Computed values

When the Zr-Ga compound Zr<sub>2</sub>Ga [I4/mcm, #140] is calculated with HSE06, the electronic density of states near the Fermi level (within about 0.2 eV) is 0.764 states/eV per atom.
When the barium tantalum tin oxide Ba<sub>2</sub>TaSnO<sub>6</sub> [P4/mmm, #123] (at 4 GPa) is calculated with PBEsol, the electronic density of states near the Fermi level (within about 0.2 eV) is 0.169 states/eV per atom.
We ran LDA on CdSe [Fm-3m] (at 2 GPa) and found that its electronic density of states near the Fermi level (within about 0.2 eV) is 0.308 states/eV per atom and its average band velocity magnitude at E<sub>F</sub> is 4.684 10⁵ m/s.
We ran r2SCAN+rVV10 on the yttrium copper germanide Y<sub>2</sub>CuGe [Amm2, #38] and found that its electronic density of states near the Fermi level (within about 0.2 eV) is 0.639 states/eV per atom and its average band velocity magnitude at E<sub>F</sub> is 2.646 10⁵ m/s.
When SrAg2Si2 [I4/mmm] (on the lattice of SrAg2Zn2) is calculated with WC, the electronic density of states near the Fermi level (within about 0.2 eV) is 0.378 states/eV per atom.
When the strontium lithium aluminum silicide Sr<sub>2</sub>Li<sub>3</sub>Al<sub>4</sub>Si [P-4m2, #115] is calculated with PBEsol, the electronic density of states near the Fermi level (within about 0.2 eV) is 0.426 states/eV per atom.
We ran LDA+SOC on the Sc-Ru-In compound Sc<sub>2</sub>RuIn [P4/mmm, #123] and found that its electronic density of states near the Fermi level (within about 0.2 eV) is 0.373 states/eV per atom.
We ran PBEsol on Al<sub>2</sub>Sn<sub>2</sub>Se<sub>3</sub>S [Fmm2, #42] and found that its electronic density of states near the Fermi level (within about 0.2 eV) is 0.273 states/eV per atom.
We ran r2SCAN+SOC on the Sr-Pd-Ga compound SrPd<sub>2</sub>Ga [R-3m, #166] and found that its electronic density of states near the Fermi level (within about 0.2 eV) is 0.432 states/eV per atom and its average band velocity magnitude at E<sub>F</sub> is 6.566 10⁵ m/s.
When the Ru-Rh compound RuRh [P-6m2, #187] is calculated with PBEsol, the electronic density of states near the Fermi level (within about 0.2 eV) is 1.072 states/eV per atom, the average band velocity magnitude at E<sub>F</sub> is 4.682 10⁵ m/s, the Hill shear modulus is 158.2 GPa, the E<sub>VRH</sub> is 408.2 GPa, the single-crystal elastic constant C11 is 565.3 GPa and the single-crystal elastic constant C12 is 196.6 GPa.
We ran optB88-vdW on Bi2Te3-type In<sub>2</sub>Te<sub>3</sub> [R-3m, #166] (+4.5% uniaxial strain parallel to [11-20]) (remark: doubtful: the result may owe much to the strain of another method's geometry) and found that its electronic density of states near the Fermi level (within about 0.2 eV) is 0.311 states/eV per atom.
We ran HSE06 on In<sub>5</sub>N<sub>2</sub>P<sub>2</sub>As [R3m, #160] ((0001) biaxial strain, ε = +1.6%) and found that its electronic density of states near the Fermi level (within about 0.2 eV) is 0.055 states/eV per atom, its strain energy is 5.004 meV atom⁻¹ and its direction-averaged in-plane stress σ<sub>ip</sub> (positive for tension) is 2.259 GPa.
We ran OFR2 on the Pt-Al compound Pt<sub>7</sub>Al [Fm-3m, #225] (lattice fixed to that of Ir<sub>7</sub>Al) (remark: doubtful) and found that its electronic density of states near the Fermi level (within about 0.2 eV) is 0.976 states/eV per atom.
We ran WC on the W-Ru-Al compound WRuAl [I4mm, #107] and found that its electronic density of states near the Fermi level (within about 0.2 eV) is 0.471 states/eV per atom, its average band velocity magnitude at E<sub>F</sub> is 4.666 10⁵ m/s, its intraband plasma frequency ω<sub>p</sub> (isotropic average) is 4.657 eV, its Drude plasma frequency for light polarized in the basal plane is 4.556 eV, its intraband plasma energy for polarisation parallel to the c axis is 4.851 eV and its directionally averaged resistivity–mean free path product is 12.06 10⁻¹⁶ Ω m².
When the Pt-Cu-Al compound Pt<sub>2</sub>CuAl [P4/mmm, #123] is calculated with HSE06, the electronic density of states near the Fermi level (within about 0.2 eV) is 0.158 states/eV per atom and the average band velocity magnitude at E<sub>F</sub> is 7.801 10⁵ m/s.
We ran r2SCAN on PbSi<sub>3</sub>CGe<sub>3</sub> [R3m, #160] and found that its electronic density of states near the Fermi level (within about 0.2 eV) is 0.040 states/eV per atom.